Computed values

At the PBEsol+D3 level, Li2S (space group Pnma) shows a GH of 30.84 GPa, a VRH Young's modulus of 76.31 GPa, a ΔE relative to Fm-3m of 10.07 meV per atom, a Poisson's ratio (Voigt–Reuss–Hill average) of 0.237 and a polycrystalline P-wave velocity of 6.933 km/s.

According to LDA, BaSCl (space group C2/m) has a GH of 12.28 GPa, a VRH Young's modulus of 33.10 GPa, a Poisson's ratio (Voigt–Reuss–Hill average) of 0.348, a polycrystalline P-wave velocity of 3.528 km/s and a shear sound speed (polycrystalline) of 1.704 km/s.

At the SevenNet-0 (machine-learned potential) level, ZrNiCuSi2 (space group #119) shows a GH of 40.82 GPa, a VRH Young's modulus of 112.0 GPa, an elastic constant C11 of 180.2 GPa, an elastic constant C12 of 119.1 GPa, an elastic constant C13 of 128.0 GPa and an elastic constant C33 of 212.2 GPa.

According to PBEsol, ordered Sr0.5Ca0.5IrO3 (space group #12) (remark: doubtful) has a GH of 77.31 GPa, a VRH Young's modulus of 201.9 GPa, a Poisson's ratio (Voigt–Reuss–Hill average) of 0.306, a polycrystalline P-wave velocity of 5.630 km/s, a shear sound speed (polycrystalline) of 2.979 km/s and a Debye temperature from elastic constants of 438.0 K.